Simulation summary

compound, case, method, remark, minimum energy thermochemically required for the reaction at 0 K [eV]
gas-phase dissociative ionization e⁻ + GaCl2(dmae) → GaCl(dmae)⁺ + Cl + 2 e⁻, dmae: 2-dimethylaminoethoxo, ωB97M-V//ωB97X-D3(BJ), not checked against measurements, 10.65